First-principles data

According to r2SCAN+rVV10, SrPdAgSb2 in I-4m2 has a nearest-neighbour bond length d(Ag–Sb) of 2.73 angstrom, a nearest-neighbour bond length d(Pd–Sb) of 2.73 angstrom and a nearest-neighbour bond length d(Sr–Sb) of 3.55 angstrom.
At the r2SCAN+rVV10 level, RbCuZrTe3 in P21/m shows a nearest-neighbour bond length d(Cu–Te) of 2.60 angstrom, a nearest-neighbour bond length d(Zr–Te) of 2.83 angstrom and a nearest-neighbour bond length d(Rb–Te) of 3.56 angstrom.
At the r2SCAN meta-GGA level, ZrPd4Zn2Ga in P4/mmm shows a nearest-neighbour bond length d(Pd–Ga) of 2.66 angstrom, a nearest-neighbour bond length d(Pd–Zn) of 2.66 angstrom and a nearest-neighbour bond length d(Zr–Pd) of 2.76 angstrom.
According to r2SCAN meta-GGA, K3PbRh3O8 in R-3m has a nearest-neighbour bond length d(Rh–O) of 2.07 angstrom, a nearest-neighbour bond length d(Pb–O) of 2.23 angstrom and a nearest-neighbour bond length d(K–O) of 2.70 angstrom.
At the r2SCAN meta-GGA level, V7As4 in C2/m shows a nearest-neighbour bond length d(V–As) of 2.43 angstrom.
According to r2SCAN meta-GGA, HfAu4 in Pnma has a nearest-neighbour spacing d(Au–Au) of 2.80 angstrom and a nearest-neighbour bond length d(Hf–Au) of 2.86 angstrom.
At the r2SCAN+U level, BeFe2PaO6 in P1 shows a nearest-neighbour bond length d(Be–O) of 1.60 angstrom, a nearest-neighbour bond length d(Fe–O) of 1.92 angstrom and a nearest-neighbour bond length d(Pa–O) of 2.12 angstrom.
At the r2SCAN meta-GGA level, Ti2MnCu in Fm-3m shows a nearest-neighbour bond length d(Ti–Cu) of 2.60 angstrom and a nearest-neighbour bond length d(Ti–Mn) of 2.60 angstrom.
According to r2SCAN meta-GGA, TiMoGe in Pmmn has a nearest-neighbour bond length d(Ti–Ge) of 2.59 angstrom and a nearest-neighbour bond length d(Mo–Ge) of 2.64 angstrom.
According to r2SCAN+U, CaGaNpCl6 in P-31c has a nearest-neighbour bond length d(Ca–Cl) of 2.74 angstrom, a nearest-neighbour bond length d(Np–Cl) of 2.77 angstrom and a nearest-neighbour bond length d(Ga–Cl) of 3.05 angstrom.
According to r2SCAN+rVV10, K4NiAs2 in R-3m has a nearest-neighbour bond length d(Ni–As) of 2.21 angstrom, a nearest-neighbour bond length d(K–As) of 3.36 angstrom and a nearest-neighbour bond length d(K–Ni) of 3.39 angstrom.
According to r2SCAN meta-GGA, Rh7Zn5B3 in Pmma has a nearest-neighbour bond length d(Rh–B) of 2.10 angstrom, a nearest-neighbour bond length d(Zn–B) of 2.48 angstrom, a nearest-neighbour bond length d(Rh–Zn) of 2.59 angstrom and a nearest-neighbour spacing d(Zn–Zn) of 2.64 angstrom.
According to r2SCAN meta-GGA, La6AmO12 in R-3 has a nearest-neighbour bond length d(Am–O) of 2.09 angstrom and a nearest-neighbour bond length d(La–O) of 2.35 angstrom.
At the r2SCAN meta-GGA level, Na6FeH8 in Fm-3m shows a nearest-neighbour bond length d(Fe–H) of 1.67 angstrom and a nearest-neighbour bond length d(Na–H) of 2.26 angstrom.
According to r2SCAN meta-GGA, ScCoNiP2 in I-4m2 has a nearest-neighbour spacing d(P–P) of 2.21 angstrom, a nearest-neighbour bond length d(Co–P) of 2.22 angstrom, a nearest-neighbour bond length d(Ni–P) of 2.22 angstrom and a nearest-neighbour bond length d(Sc–P) of 2.84 angstrom.
At the r2SCAN meta-GGA level, LaIrPdSn2 in P4/nmm shows a nearest-neighbour bond length d(Pd–Sn) of 2.61 angstrom, a nearest-neighbour bond length d(Ir–Sn) of 2.65 angstrom and a nearest-neighbour bond length d(La–Sn) of 3.39 angstrom.